## TiMo3Te8 in No. 8, Ti_{Mo}⁰ (site 2 of 2), 24 atoms/cell
r2SCAN+rVV10 results
density of states within about 0.4 eV of the Fermi level: 0.433 states/eV per atom

## Nb2Mo3Se10, W_{Nb} (site 2 of 2) in a sheet, 1 of 4 replaced
DFT-HSE06 results
work function: 5.60 eV

## IrCu in No. 12, (010) slab, 8.0 Å slab
DFT-r2SCAN results
mean distance to the nearest neighbour: 2.507 Å
distance between the film's outermost nuclei: 6.417 Å
shortest distance between two atoms: 2.480 Å

## BaPt2Al2 in No. 129
DFT-r2SCAN results
volume: 21.0 Å³/atom

## W2N in No. 194, S_{N}, 1 of 8 replaced
TM results
density of states within about 0.4 eV of the Fermi level: 0.552 states/eV per atom

## TaMoSiC3 in No. 156, B_{C} (next to 3 Mo and 1 Ta), 1 of 12 replaced
DFT-HSE06 results
substitution energy: 0.40 eV

## Ni4S in No. 114, (001) slab, 7.5 Å slab
MS1 results
remark: doubtful: it includes the strain energy of another functional's geometry
surface energy: 1.84 J/m2

## CsHg2TlTe3Se in No. 1
DFT-PBEsol results
theoretical band gap: 1.02 eV